amorphous SiO2 with 4.1 OH per nm², surface O atom (bonded to Si, and to Nb of the adsorbate; 0.5 Å below the adsorbate-free surface's top heavy atom) beside the adsorbed product of the step O-H* + O-NbF4* → (O)2NbF3* + HF (earlier: NbF5 monomer binds at O-H and loses F as HF), coverage 0.69 per nm²
functional: r2SCAN+rVV10
remark: one small patch, and a learned potential made the glass; the surface is metastable, as it has a lower form; the product may have lower forms
O–Si bond length: 1.62 Å
d(O–Nb_ads): 1.88 Å